Relaxed structures from a DFT study of Mo on Si's site at the Si core of the 90° Shockley partial in SiC (F-43m)

They can include metastable forms and reference structures, such as a clean host or a free molecule. Learned potentials proposed many of the starting structures, and made any amorphous part.

The defect in the dipole's cell (C288MoSi287, charge -2, net moment 2 μB), relaxed in r2SCAN:
576
Lattice="15.0888 -15.1411 0.0158 16.9147 15.1411 -0.0209 0 0 12.3218" pbc="T T T"
Si 17.464 -12.286 0.011
Si 13.836 -9.777 0.009
C 8.441 -7.886 0.015
C 20.924 -5.379 0.005
Si 22.695 -4.784 0.021
Si 6.593 -4.709 0.006
C 22.75 -2.898 0.023
C 27.845 -2.914 0.006
C 6.511 -2.833 0.002
Si 2.881 -2.195 0.009
C 2.628 -0.307 0.022
Si 6.051 0.362 0.036
C 16.279 2.214 -0.005
C 27.268 2.157 0.004
C 5.866 2.261 0.006
Si 29.044 2.83 -0.007
Si 12.823 2.899 -0.003
C 18.154 4.735 -0.001
C 23.549 4.681 0.028
C 12.87 4.769 0.004
Si 25.35 5.331 0.004
Si 14.632 5.378 0.001
Si 19.949 5.353 0.003
C 9.34 7.251 -0.001
C 14.638 7.258 0.005
C 19.965 7.251 0.001
Si 11.104 7.856 0.018
Si 16.402 7.888 -0.001
Si 21.753 7.883 0.005
C 11.081 9.72 0.047
C 16.364 9.777 -0.005
C 21.724 9.78 -0.004
Si 12.827 10.357 0.005
Si 18.129 10.41 -0.008
C 18.032 12.3 -0.016
Si 14.471 12.909 -0.019
C 7.741 -0.387 0.093
Si 10.883 0.507 0.093
Si 23.54 2.756 0.064
Si 24.519 -2.322 0.17
C 25.056 -0.498 0.605
C 26.591 -0.493 1.315
Si 8.784 0.504 1.252
C 13.053 -12.936 1.546
Si 14.816 -12.295 1.55
C 14.738 -10.406 1.548
C 20.028 -10.361 1.538
Si 16.507 -9.77 1.548
C 11.128 -7.889 1.544
C 16.489 -7.884 1.545
C 21.771 -7.871 1.543
Si 12.927 -7.251 1.546
Si 18.259 -7.249 1.543
C 12.961 -5.353 1.543
C 18.288 -5.368 1.542
C 7.548 -5.306 1.546
Si 20.061 -4.75 1.545
Si 9.369 -4.674 1.516
Si 14.767 -4.727 1.542
C 20.145 -2.867 1.538
C 9.417 -2.762 1.47
C 14.873 -2.836 1.541
Si 11.33 -2.154 1.521
Si 16.689 -2.202 1.536
C 22.17 -0.38 1.488
C 16.935 -0.317 1.521
Si 13.488 0.331 1.545
Si 18.757 0.312 1.494
Si 30.177 0.312 1.509
C 3.253 2.231 1.539
C 13.648 2.224 1.538
C 18.961 2.202 1.526
C 8.448 2.328 1.491
Si 15.426 2.849 1.537
Si 20.792 2.805 1.531
Si 4.978 2.908 1.524
Si 10.201 2.949 1.528
C 15.498 4.739 1.541
C 20.847 4.71 1.541
C 26.244 4.664 1.538
C 10.221 4.799 1.54
Si 6.694 5.413 1.518
Si 11.991 5.381 1.544
Si 17.276 5.368 1.539
C 22.666 7.249 1.548
C 17.291 7.26 1.54
Si 13.748 7.873 1.546
Si 19.071 7.89 1.539
C 13.713 9.752 1.548
C 19.039 9.786 1.535
Si 15.463 10.396 1.535
Si 20.82 10.43 1.534
C 15.371 12.282 1.523
Si 17.111 12.931 1.522
C 16.891 14.823 1.515
Si 11.13 -9.804 1.55
Si 23.543 -7.288 1.551
Si 7.543 -7.234 1.558
C 23.539 -5.44 1.559
Si 25.289 -4.835 1.625
C 3.82 -2.816 1.557
Si 21.918 -2.269 1.552
Si 26.963 -2.328 1.554
Si 5.606 -2.135 1.561
C 5.284 -0.252 1.623
C 11.73 -0.29 1.566
Si 3.468 0.343 1.571
Si 26.267 2.728 1.551
Si 22.653 5.328 1.567
C 11.989 7.247 1.556
C 25.261 -2.992 1.715
C 24.383 2.108 1.655
Si 23.916 0.234 1.867
C 9.136 -0.278 2.939
Si 8.611 -2.107 3.029
C 29.281 -0.336 3.01
Si 21.335 0.271 3.017
Si 27.403 0.265 2.963
Si 7.576 2.955 3.028
C 15.712 -12.926 3.092
Si 17.463 -12.285 3.096
C 12.05 -10.424 3.088
C 17.393 -10.4 3.09
Si 13.834 -9.781 3.087
Si 19.148 -9.757 3.086
C 8.442 -7.889 3.095
C 13.821 -7.888 3.085
C 19.128 -7.884 3.086
Si 15.605 -7.254 3.085
Si 20.89 -7.267 3.084
Si 10.238 -7.236 3.085
C 15.64 -5.365 3.082
C 20.898 -5.411 3.086
C 10.259 -5.316 3.073
Si 22.664 -4.842 3.092
Si 12.079 -4.704 3.084
Si 17.426 -4.732 3.082
Si 6.654 -4.635 3.089
C 22.672 -3.016 3.088
C 27.847 -2.902 3.101
C 12.164 -2.805 3.09
C 17.53 -2.847 3.077
C 6.647 -2.665 3.086
Si 2.865 -2.197 3.088
Si 14.021 -2.19 3.085
Si 19.318 -2.22 3.075
C 2.609 -0.307 3.094
C 14.294 -0.308 3.098
C 19.544 -0.333 3.053
Si 0.819 0.323 3.074
Si 16.101 0.323 3.078
Si 10.889 0.353 3.098
C 11.022 2.243 3.063
C 16.288 2.213 3.074
C 21.658 2.158 3.094
C 27.243 2.162 3.064
C 5.819 2.357 3.075
Si 18.087 2.841 3.071
Si 29.033 2.819 3.06
Si 12.795 2.856 3.076
C 12.85 4.739 3.083
C 18.161 4.737 3.077
C 23.546 4.68 3.127
C 7.577 4.81 3.051
Si 25.351 5.326 3.085
Si 9.341 5.402 3.075
Si 14.621 5.363 3.081
Si 19.957 5.358 3.081
C 14.63 7.247 3.084
C 9.337 7.257 3.083
C 19.977 7.265 3.079
Si 11.106 7.848 3.101
Si 16.397 7.882 3.08
Si 21.772 7.905 3.084
C 11.089 9.702 3.129
C 16.359 9.771 3.076
C 21.762 9.829 3.074
Si 12.825 10.359 3.093
Si 18.124 10.407 3.073
C 18.022 12.295 3.064
Si 14.465 12.917 3.055
Si 6.005 0.501 3.203
Si 23.53 2.758 3.184
Si 24.352 -2.346 3.267
C 23.844 -0.513 3.73
Si 8.105 0.511 4.242
C 22.303 -0.5 4.403
C 26.734 -0.38 4.547
C 13.037 -12.939 4.624
Si 14.809 -12.3 4.63
C 14.733 -10.41 4.63
C 20.028 -10.362 4.635
Si 11.149 -9.784 4.629
Si 16.503 -9.773 4.63
C 11.14 -7.882 4.623
C 16.485 -7.887 4.627
C 21.774 -7.875 4.624
Si 18.255 -7.252 4.626
Si 23.544 -7.281 4.638
Si 7.544 -7.234 4.635
Si 12.933 -7.248 4.624
C 12.968 -5.353 4.621
C 18.282 -5.374 4.624
C 23.541 -5.425 4.644
C 7.55 -5.305 4.629
Si 20.054 -4.762 4.623
Si 9.368 -4.67 4.622
Si 14.77 -4.727 4.623
C 20.13 -2.889 4.62
C 3.806 -2.831 4.621
C 14.881 -2.84 4.621
C 9.408 -2.743 4.62
Si 21.9 -2.325 4.61
Si 26.958 -2.272 4.631
Si 11.302 -2.152 4.65
Si 16.692 -2.202 4.618
Si 5.577 -2.144 4.624
C 16.937 -0.317 4.616
Si 3.42 0.334 4.647
Si 13.45 0.338 4.642
Si 18.737 0.317 4.6
Si 30.154 0.309 4.573
C 3.253 2.229 4.625
C 13.644 2.224 4.618
C 18.95 2.207 4.615
C 8.437 2.322 4.555
Si 15.427 2.847 4.615
Si 20.773 2.82 4.619
Si 26.338 2.806 4.636
Si 4.98 2.909 4.627
Si 10.196 2.903 4.599
C 15.497 4.737 4.62
C 20.841 4.721 4.625
C 26.279 4.708 4.621
C 10.215 4.772 4.609
Si 22.647 5.34 4.647
Si 6.697 5.404 4.601
Si 11.985 5.371 4.626
Si 17.277 5.365 4.618
C 11.986 7.239 4.637
C 17.29 7.258 4.619
C 22.664 7.258 4.629
Si 13.747 7.867 4.626
Si 19.07 7.887 4.619
C 13.715 9.743 4.627
C 19.036 9.781 4.612
Si 15.462 10.396 4.615
Si 20.816 10.422 4.612
C 15.368 12.287 4.602
Si 17.11 12.932 4.602
C 16.887 14.824 4.589
Si 25.297 -4.825 4.683
C 25.276 -2.973 4.739
C 5.163 -0.281 4.679
C 11.61 -0.27 4.684
C 24.556 2.141 4.74
Si 24.987 0.26 4.952
C 7.813 -0.298 5.922
Si 21.508 0.261 6.048
C 10.272 -5.342 6.148
Si 8.318 -2.15 6.087
C 19.632 -0.336 6.1
C 29.361 -0.339 6.128
Si 27.567 0.264 6.082
C 21.689 2.159 6.136
C 5.877 2.253 6.148
C 11.08 2.353 6.149
Si 7.592 2.933 6.111
C 7.579 4.792 6.13
Si 9.344 5.389 6.149
C 18.03 12.3 6.145
Si 14.47 12.908 6.143
C 15.711 -12.927 6.173
Si 17.463 -12.287 6.178
C 12.054 -10.417 6.172
C 17.395 -10.398 6.172
Si 13.836 -9.777 6.172
Si 19.15 -9.744 6.169
C 8.442 -7.888 6.175
C 13.82 -7.884 6.168
C 19.134 -7.869 6.166
Si 15.605 -7.252 6.168
Si 20.903 -7.252 6.165
Si 10.24 -7.246 6.162
C 15.64 -5.363 6.166
C 20.923 -5.378 6.167
Si 22.695 -4.784 6.183
Si 6.6 -4.701 6.168
Si 12.087 -4.713 6.162
Si 17.426 -4.731 6.164
C 22.749 -2.898 6.184
C 27.844 -2.916 6.167
C 6.521 -2.812 6.159
C 12.19 -2.822 6.164
C 17.533 -2.843 6.16
Si 2.877 -2.195 6.172
Si 14.028 -2.196 6.162
Si 19.329 -2.217 6.151
C 2.625 -0.307 6.201
C 14.301 -0.312 6.162
Si 0.819 0.322 6.169
Si 16.095 0.324 6.151
Si 6.053 0.353 6.18
C 16.282 2.214 6.157
C 27.267 2.157 6.166
Si 18.08 2.843 6.154
Si 23.54 2.756 6.224
Si 29.044 2.83 6.156
Si 12.83 2.901 6.159
C 18.156 4.736 6.16
C 23.549 4.681 6.188
C 12.871 4.769 6.165
Si 25.35 5.329 6.164
Si 14.632 5.378 6.162
Si 19.95 5.354 6.164
C 9.338 7.246 6.157
C 14.637 7.258 6.165
C 19.966 7.253 6.161
Si 11.102 7.853 6.18
Si 16.401 7.888 6.159
Si 21.756 7.886 6.166
C 11.08 9.717 6.207
C 16.363 9.777 6.155
C 21.729 9.787 6.155
Si 12.826 10.356 6.166
Si 18.128 10.41 6.152
Si 24.519 -2.322 6.331
Si 10.927 0.503 6.27
C 25.055 -0.498 6.766
Si 8.821 0.49 7.253
C 26.59 -0.493 7.476
C 9.391 -2.771 7.597
C 22.169 -0.38 7.649
C 8.459 2.307 7.624
C 13.054 -12.936 7.708
Si 14.818 -12.295 7.713
C 14.738 -10.406 7.711
C 20.035 -10.372 7.696
Si 11.13 -9.804 7.713
Si 16.508 -9.771 7.711
C 11.127 -7.889 7.708
C 16.489 -7.885 7.707
C 21.774 -7.881 7.7
Si 12.926 -7.251 7.709
Si 23.543 -7.292 7.712
Si 7.542 -7.239 7.716
Si 18.259 -7.25 7.707
C 12.961 -5.353 7.708
C 18.288 -5.368 7.704
C 23.539 -5.442 7.719
C 7.543 -5.317 7.702
Si 20.061 -4.75 7.707
Si 9.36 -4.678 7.663
Si 14.766 -4.727 7.705
C 20.145 -2.867 7.699
C 3.821 -2.817 7.713
C 14.874 -2.837 7.707
Si 21.918 -2.27 7.713
Si 26.963 -2.329 7.715
Si 5.61 -2.152 7.724
Si 16.689 -2.202 7.699
Si 11.313 -2.142 7.686
C 11.751 -0.282 7.739
C 16.939 -0.317 7.685
Si 3.513 0.339 7.736
Si 13.498 0.334 7.715
Si 18.758 0.313 7.657
Si 30.178 0.312 7.673
C 3.267 2.226 7.697
C 13.652 2.227 7.7
C 18.962 2.201 7.688
Si 26.267 2.727 7.713
Si 20.792 2.804 7.693
Si 4.995 2.892 7.69
Si 15.428 2.851 7.699
Si 10.203 2.951 7.684
C 15.499 4.741 7.701
C 20.846 4.709 7.702
C 26.243 4.664 7.699
C 10.222 4.801 7.697
Si 22.652 5.327 7.727
Si 6.702 5.398 7.675
Si 11.991 5.383 7.705
Si 17.277 5.368 7.7
C 11.99 7.248 7.716
C 22.664 7.246 7.708
C 17.291 7.261 7.7
Si 13.749 7.875 7.707
Si 19.071 7.89 7.7
C 13.714 9.753 7.708
C 19.039 9.787 7.695
Si 15.463 10.396 7.696
Si 20.82 10.428 7.695
C 15.372 12.283 7.684
Si 17.113 12.931 7.685
C 16.892 14.822 7.682
Si 25.288 -4.837 7.785
C 5.369 -0.263 7.787
C 24.382 2.107 7.816
C 25.261 -2.993 7.875
Si 23.916 0.233 8.028
C 9.105 -0.36 8.877
Si 27.402 0.265 9.124
C 12.05 -10.423 9.25
Si 13.834 -9.781 9.249
Si 19.156 -9.765 9.246
C 13.82 -7.888 9.247
C 19.131 -7.889 9.245
Si 15.605 -7.254 9.246
Si 20.894 -7.274 9.242
Si 10.233 -7.23 9.246
C 15.641 -5.366 9.244
C 20.9 -5.415 9.246
C 10.25 -5.305 9.233
Si 6.639 -4.66 9.245
Si 12.072 -4.7 9.244
Si 17.426 -4.732 9.243
C 22.673 -3.017 9.249
C 17.53 -2.847 9.239
C 6.62 -2.725 9.236
Si 14.015 -2.187 9.247
Si 19.318 -2.221 9.237
Si 8.542 -2.134 9.159
C 19.545 -0.333 9.216
C 29.28 -0.335 9.172
Si 0.836 0.323 9.233
Si 16.102 0.323 9.242
Si 21.335 0.27 9.178
Si 10.844 0.377 9.242
C 16.287 2.213 9.237
C 27.243 2.163 9.225
C 5.831 2.328 9.233
C 11.022 2.27 9.221
Si 18.086 2.841 9.232
Si 29.033 2.82 9.221
Si 7.58 2.908 9.2
Si 12.793 2.866 9.234
C 12.855 4.748 9.244
C 18.16 4.735 9.238
C 7.585 4.793 9.2
Si 25.35 5.326 9.246
Si 9.342 5.399 9.235
Si 14.623 5.368 9.242
Si 19.955 5.355 9.242
C 9.338 7.257 9.242
C 14.633 7.251 9.245
C 19.973 7.26 9.239
Si 16.399 7.885 9.24
Si 21.765 7.897 9.245
C 16.361 9.774 9.236
C 21.751 9.812 9.235
Si 18.126 10.408 9.234
C 18.029 12.298 9.225
Si 14.466 12.918 9.216
C 15.72 -12.926 9.251
Si 17.475 -12.289 9.256
C 17.398 -10.403 9.25
C 8.44 -7.89 9.255
Si 22.665 -4.844 9.252
C 27.848 -2.901 9.262
C 12.152 -2.803 9.25
Si 2.875 -2.198 9.251
C 2.638 -0.308 9.252
C 14.299 -0.307 9.264
C 21.658 2.157 9.256
Si 23.529 2.758 9.345
C 23.545 4.679 9.288
Si 11.107 7.85 9.263
C 11.09 9.704 9.289
Si 12.826 10.36 9.254
Si 24.353 -2.346 9.428
Si 6.179 0.482 9.394
C 23.844 -0.513 9.891
C 22.303 -0.5 10.564
Mo 8.408 0.384 10.591
C 26.734 -0.38 10.708
Si 30.157 0.31 10.73
C 16.892 14.825 10.743
C 13.04 -12.939 10.783
Si 14.812 -12.3 10.789
C 14.735 -10.41 10.79
C 20.036 -10.37 10.794
Si 11.148 -9.781 10.79
Si 16.506 -9.774 10.789
C 11.137 -7.876 10.784
C 16.486 -7.888 10.787
C 21.778 -7.881 10.782
Si 18.257 -7.254 10.784
Si 23.546 -7.282 10.798
Si 7.541 -7.238 10.796
Si 12.931 -7.246 10.784
C 12.965 -5.351 10.78
C 18.283 -5.375 10.784
C 23.542 -5.425 10.805
C 7.54 -5.315 10.789
Si 20.055 -4.764 10.783
Si 25.298 -4.825 10.844
Si 9.348 -4.658 10.781
Si 14.768 -4.727 10.783
C 20.131 -2.89 10.78
C 3.813 -2.832 10.785
C 14.878 -2.84 10.78
C 9.373 -2.713 10.782
Si 21.9 -2.326 10.771
Si 26.958 -2.271 10.792
Si 5.594 -2.152 10.78
Si 16.69 -2.202 10.778
Si 11.278 -2.145 10.801
C 5.222 -0.285 10.83
C 11.583 -0.268 10.83
C 16.937 -0.317 10.779
Si 3.46 0.335 10.799
Si 13.435 0.344 10.794
Si 18.737 0.316 10.762
C 3.263 2.227 10.785
C 13.638 2.228 10.777
C 18.949 2.206 10.776
C 8.434 2.427 10.75
Si 15.423 2.848 10.775
Si 20.772 2.819 10.78
Si 26.337 2.807 10.797
Si 4.997 2.897 10.783
Si 10.197 2.932 10.767
C 15.497 4.739 10.781
C 20.839 4.719 10.787
C 26.278 4.709 10.782
C 10.231 4.799 10.772
Si 22.645 5.338 10.808
Si 6.707 5.393 10.755
Si 11.993 5.384 10.786
Si 17.276 5.365 10.779
C 11.994 7.249 10.799
C 17.29 7.258 10.78
C 22.661 7.253 10.79
Si 13.751 7.873 10.787
Si 19.07 7.885 10.78
C 13.718 9.748 10.788
C 19.036 9.78 10.774
Si 15.464 10.399 10.776
Si 20.816 10.419 10.774
C 15.371 12.289 10.762
Si 17.114 12.933 10.762
C 25.276 -2.972 10.9
C 24.556 2.141 10.901
Si 24.986 0.26 11.113
Si 21.508 0.261 12.208
Si 27.567 0.264 12.241
C 15.711 -12.927 12.331
C 12.054 -10.416 12.331
C 17.396 -10.398 12.329
Si 19.152 -9.745 12.324
C 13.82 -7.883 12.327
C 19.136 -7.87 12.324
Si 15.605 -7.252 12.327
Si 20.905 -7.253 12.323
Si 10.237 -7.24 12.323
C 15.64 -5.364 12.324
C 10.264 -5.328 12.308
Si 12.083 -4.711 12.319
Si 17.426 -4.732 12.323
C 12.183 -2.821 12.314
C 17.533 -2.844 12.319
Si 8.307 -2.163 12.319
Si 14.023 -2.195 12.317
Si 19.329 -2.218 12.311
C 14.288 -0.31 12.316
C 19.633 -0.337 12.261
C 29.362 -0.338 12.286
Si 0.822 0.322 12.32
Si 16.089 0.325 12.309
C 21.689 2.159 12.297
C 11.072 2.35 12.316
Si 18.078 2.842 12.314
Si 7.577 2.954 12.284
C 7.577 4.811 12.309
Si 9.346 5.395 12.311
